{"compound": "tetragonal VZrGe", "space_group": "I4/mmm", "system": "Hf_{V}, 1 in 10", "method": "PBEsol", "substitutional energy [eV]": 0.08}
{"compound": "tetragonal InZnAu2Ba", "space_group": "I-4m2", "method": "PBEsol", "formation enthalpy [eV atom⁻¹]": -0.50}
{"compound": "Ti3Pd", "space_group": "Pm-3n", "system": "Ag substituting for Pd, 1 in 8", "method": "HSE06", "substitutional energy [eV]": 1.70}
{"compound": "trigonal WNbHfC3", "space_group": "P3m1", "system": "(11-20)-oriented surface, 4.7 Å film", "method": "HSE06", "vacuum work function [eV]": 3.94}